rock salt-type Al0.75Sc0.25N:Mg,Hf (8.33% Mg, 8.33% Hf, relative to all cations), stress-free, one quasi-random Al28Sc12Hf4Mg4N48 cell by HSE06 on r²SCAN+rVV10 geometries (remark: this method missed its lab check) → calculated energy gap (counting any defect levels) 2.36 eV
Ir(acac)(CO)2 + HBr → IrBr(CO)2 + Hacac (gas phase), Hacac: acetylacetone (enol), acac: acetylacetonate by PBE0-D3(BJ)//ωB97X-D3(BJ) (remark: the same calculation in ωB97M-V missed its lab check on transition metals' reaction enthalpies) → heat of reaction ΔH at 298 K 60.8 kJ mol⁻¹
hydroxylated (010) surface of β-Ga2O3 with terminal and bridging OH densities of 5.8 and 5.8 nm⁻², respectively, reaction O-H* + ZrCp(NMe2)3 → O-Zr(C5H5)(NMe2)2* + HNMe2 (first ligand exchange), 1.37 nm² cell by r²SCAN+rVV10 (remark: this method missed its lab check on barriers; a barrierless path may exist; a lower path may exist; the path ends above the lowest product, and the step's own rise may be far lower) → overall reaction barrier, maximum energy rise from any state to a subsequent state, including product desorption 0.31 eV
initially bare (110) surface of rutile TiO2 after exchanging 5.2 oxygen atoms per square nanometer for 2 bromine atoms apiece, 1.15 nm² cell by RPBE//r²SCAN+rVV10 (remark: a rebuilt layer, which a real surface needn't reach; sensitive to the slab's thickness) → shift of the vacuum level from the unmodified surface, relative to the potential deep in the slab 0.95 eV
complex formation in water (C3H4O4 + [WO2(C3H2O4)(OH)2]²⁻ → [WO2(C3H2O4)2]²⁻ + 2 H2O), ligand, in any protonation state: malonate by ωB97M-V/C-PCM//B3LYP-D4 with no outer waters (remark: not checked against measurements, and ωB97M-V/SMD's mean absolute error on binding constants is 9.3 log units) → log_10 K (25 °C) 7.7
C [Fd-3m], Mg on C's site next to Mg on C's site, in its lowest form at each charge by r2SCAN → defect relaxation volume in charge state -2 at EF = E_VBM 18.1 Å3, V_rel (q = -2, EF = CBM) 16.5 Å3, change in formation energy per unit tensile biaxial strain in the (001) plane for charge state -2 with the Fermi level at the valence band maximum -910 meV/%, strain derivative of the defect formation energy for uniaxial stress along [110] (tensile strain positive), charge state -2, EF at the VBM, minimum over defect orientations -591 meV/%, formation energy change per unit tensile strain under [110] uniaxial stress, highest value over orientations, q = -2, EF at the valence band maximum -308 meV/%
single CH4 on free-standing 1L h-BN (one molecule) with a 13-atom vacancy of the three hexagons about one B, each of the 9 rim atoms bonded to one H, in its physisorption well on the way out by r²SCAN+rVV10 → magnetic moment from the integrated net spin density 0.00 Bohr magnetons
hexagonal lanthanum sesquioxide, strontium replacing lanthanum complexed with yttrium replacing lanthanum (Sr_La–Y_La), charge 0, spin 1/2, about C1 symmetry, nucleus: O with 1 Y at 2.24 Å, 1 Sr at 2.45 Å, 2 La at 2.45 to 2.68 Å and 1 O at 2.49 Å, 2.49 Å from the atom with the most spin by HSE06 (remark: a lower, rearranged state exists) → smallest-magnitude principal value of the ¹⁷O hyperfine tensor 15.0 MHz, ¹⁷O A-tensor eigenvalue of intermediate magnitude 15.9 MHz, oxygen-17 hyperfine interaction tensor eigenvalue farthest from zero -165 MHz, core contribution to the ¹⁷O Fermi contact term 52.4 MHz
gas-phase oxidative addition NbHCp2 + SiH2Cl2 → NbH2(SiHCl2)Cp2 by PBE0-D3(BJ)//ωB97X-D3(BJ) (remark: the same calculation in ωB97M-V missed its lab check on transition metals' reaction enthalpies) → heat of reaction ΔH at 298 K -173.9 kJ mol⁻¹
zinc-blende Si0.5Ge0.5 [F-43m], rhenium replacing silicon (Re_Si), an ordered alloy, in its lowest form at each charge by r2SCAN (remark: one charge would lose its carrier to a band; not checked against measurements) → transition level ε(+/0) measured from the VBM -0.10 eV, linear pressure coefficient of ε(+1/0) − E_VBM -9 meV/GPa, linear pressure coefficient of E_CBM − ε(+1/0) -8 meV/GPa
RhAl [Pm-3m], P trapped at a vacancy of Al, P next to 8 Rh and 6 Al by r²SCAN+rVV10 on rescaled r²SCAN geometries (remark: not checked against measurements; the small cell strains the interstitial, raising its energy) → interstitial P–vacancy binding energy without zero-point correction (positive = attractive) 5.36 eV, P–vacancy binding energy (relative to interstitial P, positive for attraction, with r2SCAN ZPE correction) 5.40 eV
bare WC(0001), ending in W, ordered monolayer of the thiol C10H5F17S (R-SH → RS* + ½ H2, R = 1H,1H,2H,2H-perfluorodecyl), 2.73 molecules per nm², 1 per cell by rev-vdW-DF2 (remark: not checked against measurements) → reaction energy per molecule relative to the uncoated surface and gas-phase molecules (negative = favorable) -3.24 eV, ΔE_rxn per unit area (vs uncoated surface + gas, negative if exothermic) -8.9 eV/nm², surface work function prior to functionalisation 5.11 eV
bare monoclinic ZrO2(-111), C atom (bonded to N and 2 C; one of 2 alike) of intact adsorbed benzotriazole, coverage 0.75 per nm² by r²SCAN ΔSCF on r²SCAN+rVV10 geometries (remark: its lab check passed, but had no case like this) → C 1s binding energy (referenced to the vacuum level of the adsorbate-free surface, calibrated to one measured line) 291.76 eV
InP (indium monophosphide), nitrogen replacing phosphorus complexed with oxygen replacing phosphorus (N_P–O_P), charge 0, spin 1/2, about Cs symmetry by HSE06 → total spin-up minus spin-down population of the In atoms 0.51 electrons, total spin-up minus spin-down population of the N atoms 0.10 electrons, total spin-up minus spin-down population of the O atoms 0.08 electrons, total spin-up minus spin-down population of the P atoms 0.32 electrons
Al (aluminium), V_Al-mediated Au_Al diffusion, path: the lowest for long-range travel by RPBE (remark: a rival form or path lies close; the same calculation in PBEsol missed its lab check) → migration volume (positive if pressure raises the barrier) 3.9 Å3, dE_m/dε for in-plane biaxial strain, (111) plane (ε > 0 in tension, min. over orientations) -29 meV/%, rate of change of the diffusion barrier with equibiaxial tensile strain in the (111) plane, highest value over orientations -3 meV/%, lowest (signed) strain coefficient of the migration energy among orientations, under uniaxial tension along [100] -37 meV/%, upper limit over orientations of the slope of hopping barrier versus tensile strain, uniaxial loading along [100] 10 meV/%
Pt (platinum) [Fm-3m], P solute atom at an Pt lattice site, coherent TB on (111), by RPBE on r²SCAN geometries (remark: not checked against measurements; a lower structure may be missing) → segregation energy at the site closest to the fault plane (negative = bound) -0.271 eV
added helium atom in amorphous Ti37Al27C36, in one cell, at the most stable site, with nearby atoms Ti 1.87, Al 2.41, Al 2.48 Å away, without zero-point energy by r2SCAN (remark: not checked against measurements; a learned potential made the glass) → solution energy at the most stable site per atom, relative to He gas 1.58 eV
pristine TiC(100), ordered monolayer of the thiol C6H6S (R-SH → RS* + ½ H2, R = phenyl), 3.06 molecules per nm², 2 per cell by optB88-vdW on rev-vdW-DF2 geometries (remark: not checked against measurements; noisy by about 0.05 eV) → surface work function prior to functionalisation 4.70 eV
c-diindium trioxide, magnesium replacing indium complexed with an indium monovacancy (Mg_In–V_In), on the In site with 6 O neighbours at a mean 2.18 Å and the In site with 6 O neighbours at a mean 2.19 Å, net spin 4 μB at charge +2 and 3 μB at charge +1 by DD-r²SCAN (remark: the same atoms are lower as another defect; from an extrapolated curve; such barriers missed their lab check, and real ones can be far lower) → electron capture barrier Eb (classical, CCD, initial charge state q = +2) 0.39 eV
reactant complex of the gas-phase protolysis Ir(Me-amd)(CO)2 + HI → IrI(CO)2 + HMe-amd, singlet; HMe-amd: N,N'-dimethylacetamidine, Me-amd: N,N'-dimethylacetamidinate by ωB97X-D3(BJ) → entropy difference ΔS vs. free reactants (298 K, 1 bar) -151.8 J/(mol K), r_Ir–H (extra reactant–reactant bond) 1.86 Å, Mayer bond index of the additional Ir–H bond joining the two reactants 0.33, net Hirshfeld charge on the first reactant moiety 0.19 e
an O vacancy near the interface of SiO2 on relaxed Si0.25Ge0.75(001), 4.0 Å into the amorphous SiO2 from interface 1, at a site bonded to 2 Si by HISS (remark: one site in one model; not converged with the cell's size; the same calculation in HSE06 missed its lab check) → effective correlation energy U_eff at charge state +1 -1.97 eV
aqueous-phase rupture of the Ge–Si linkage in Ge(SiH3)3-SiH3, a cluster mimicking SiGe, by OH⁻ in the presence of N(CH3)4⁺, 3 further explicit waters, etchant at 1 mol/L, its parts already together, direct path with no adduct by B3LYP-D4/C-PCM (remark: this method missed its lab check; ωB97M-V's barriers for Ge and SiGe are far above those from measured etch rates) → Gibbs free energy increase at 25 °C between the two points that define the ωB97M-V barrier 130.4 kJ mol⁻¹
a-In–Ga–Zn–O with cation ratio In:Ga:Zn = 1:2:1, Zn atom (bonded to 4 O; 3.52 Å from the defect) at an O vacancy (charge 0; the missing O was bonded to 2 Ga and 2 Zn; nearest metals Ga at 1.3 Å, Zn at 1.8 Å, Zn at 2.0 Å, Ga at 2.4 Å and Ga at 3.2 Å) by r2SCAN (remark: such values missed their lab check; a learned potential made the glass; includes a lasting rearrangement of the glass) → nuclear quadrupole coupling constant C_Q of ⁶⁷Zn 12.2 MHz, asymmetry ηQ of the quadrupole coupling tensor 0.84
interstitial O near the interface of SiO2 on the polar faces of Al0.25Ga0.75N, 0.5 Å into the amorphous SiO2 from interface 2, the N face, (000-1), of Al0.25Ga0.75N against SiO2, bonded to 1 Ga + 1 Si at charge +2, bonded to 1 Ga + 1 Si at charge -2 by HISS (remark: one site in one model; includes a wider rearrangement of the stack; the defect moves or rebonds away from this site; not converged with the cell's size; the same calculation in HSE06 missed its lab check) → +2/+1 trap level above the Al0.25Ga0.75N valence band edge 0.53 eV